Calculated properties

ωB97M-V//ωB97X-D3(BJ) predicts that gaseous HfCl4(OH2) (name: aquatetrachlorohafnium) has a ΔE for cation relaxation from the neutral equilibrium structure of -1.09 eV and an energy of the optimised anion relative to the vertically formed anion of -0.59 eV. ωB97M-V//ωB97X-D3(BJ) gives gaseous NCl2 (name: nitrogen dichloride) a ΔE for cation relaxation from the neutral equilibrium structure of -0.24 eV and a change in anion energy upon optimization from the neutral structure to loosely bound fragments of -0.44 eV. ωB97M-V//ωB97X-D3(BJ) predicts that gaseous InCl2(OEt) (name: dichloro(ethoxo)indium) (remark: the ion is at best metastable) has a ΔE for cation relaxation from the neutral equilibrium structure of -0.82 eV. ωB97M-V//ωB97X-D3(BJ) gives gaseous Ta(vinyl)F4 (name: tetrafluoro(vinyl)tantalum) a ΔE for cation relaxation from the neutral equilibrium structure of -1.25 eV and an energy of the optimised anion relative to the vertically formed anion of -0.54 eV.